DFT results

Rb3TaO4 in C2 by r2SCAN -> net magnetic moment μ 0.00 μB/atom
Li3BiBrCl5 in No. 1 by r2SCAN -> density 3.51 g/cm3, energy above the lowest-energy combination of other phases 22 meV/atom, cohesive energy 3.12 eV per atom
Cs2SbI5 in P4/mmm by r2SCAN -> formation energy per atom -1.09 eV per atom
Na3AgBr4 in No. 221 by optB86b-vdW -> net magnetic moment μ 0.00 μB/atom
Si2B3O4N3 in No. 5, NSP calculation by r2SCAN -> formation energy per atom -2.16 eV per atom
La2Rh2In in P4/mbm by r2SCAN -> density 8.50 g/cm3, energy above the lowest-energy combination of other phases 37 meV/atom, cohesive energy 5.01 eV per atom, electronic density of states at the Fermi level N(E_F) 0.56 per eV per atom
LiSn2 in P4/mmm by r2SCAN -> density 5.87 g/cm3, energy above the lowest-energy combination of other phases 33 meV/atom, cohesive energy 2.89 eV per atom, electronic density of states at the Fermi level N(E_F) 0.36 per eV per atom
(H3O)LiSeO4 in P1 by r2SCAN -> maximum thickness-extensional electromechanical coupling k_t² 7.2 %, highest longitudinal piezoelectric charge constant 12.1 pC/N, e_33,max 0.38 C/m2, largest transverse piezoelectric stress coefficient e31,f of a film clamped in plane 0.43 C/m2, maximum piezoelectric voltage constant g_33 258.0 mV m/N, (e31,f²/ε)_max 3.4 GPa